PET-MAD-S 1.6 (machine-learned potential) predicts that Fr2AgGaF6 (Fm-3m, #225) (remark: without LO-TO splitting) has a highest optical phonon frequency at Γ of 466 cm^-1.
optPBE-vdW gives RbAlPH (P6_3mc, #186) (remark: without LO-TO splitting) a highest optical phonon frequency at Γ of 1653 cm^-1.